{"compound": "Sn5SSe2Te2", "space_group": "R3m", "system": "at the lattice parameters of Ge5SSe2Te2", "method": "DFT (PBEsol)", "remark": "without LO-TO splitting", "highest phonon wavenumber at q = 0 (without LO–TO splitting) [cm^-1]": 240}